First-principles data

Crystal  System  Theory  Remark  Result
the reaction Mo(CH2CHCH2)Cp(CO)2* → Mo(CH2CHCH)Cp(CO)2* + H* on Mo(110) precovered with 4.6 O per nm²  1.75 nm² cell  optB88-vdW//rev-vdW-DF2  the same calculation in rev-vdW-DF2 missed its lab check on clean surfaces' barriers; any barrier to entering the layer is left out  saddle-point energy with respect to the gaseous reactant -3.93 eV
Si3H8(ads) → SiH3SiHSiH3(ads) + H(ads) on WSi2(112) (tetragonal, Si termination, W precoverage 18.5 nm⁻²)  in-plane cell area 1.24 nm²  RPBE//rev-vdW-DF2  the layer is metastable; only an estimate, as no saddle converged; a reactant or product has no intact minimum; the top lies below the separated reactants or products  saddle-point energy with respect to the gaseous reactant -5.59 eV; ΔE_TS relative to the clean surface (gas-phase reference for both) -6.29 eV
surface reaction HCHO_ads → HCO_ads + H_ads on Ru(0001) with 2.9 × 10¹⁴ cm⁻² of preadsorbed CH2CHCH2  in-plane cell area 1.02 nm²  optB88-vdW//rev-vdW-DF2  the same calculation in rev-vdW-DF2 missed its lab check on clean surfaces' barriers; any barrier to entering the layer is left out  saddle-point energy with respect to the gaseous reactant -1.21 eV
reaction CoCp2* → Co(cyclo[CCHCHCHCH])(Cp)* + H* on Co/Si-terminated CoSi(100) precovered with 2.6 N(CH3)2 per nm²  in-plane cell area 1.56 nm²  optB88-vdW//rev-vdW-DF2  the same calculation in rev-vdW-DF2 missed its lab check on clean surfaces' barriers; any barrier to entering the layer is left out  saddle-point energy with respect to the gaseous reactant -0.70 eV